Simulation summary

Task: estimate the RPA@r2SCAN result for Cr₃Ti₂ [I4/mmm].
Answer: formation enthalpy 0.06 eV per atom

Q: What does HSE12s give for NiAgIr6 [P4/mmm] (on the lattice of PtAgIr6) (remark: doubtful: the run may have ended in a false, metastable or unconverged electronic or spin state)?
A: The density of electronic states g(E) within roughly 0.2 eV on either side of the Fermi level is 0.602 states/eV per atom, the spin polarisation of the electronic states near the Fermi level is -28.05 % and the largest single-site spin moment (m_max) is 1.373 Bohr magnetons.

Q: What does r2SCAN+D3(BJ) give for C₁₂H₄N₂Se₂ [P1̄] (in the C₁₂H₄N₂S₂ lattice)?
A: The average nearest-neighbor distance ⟨dNN⟩ is 1.262 Å and the mean Se-site bond distance (CN = 2) is 1.847 Å.

Q: What does GGA-PBEsol give for hafnium orthosilicate [Cmmm] (in the TiSiO₄ lattice)?
A: The directional harmonic mean hole mass ⟨1/mh*⟩⁻¹ is 1.585 m₀.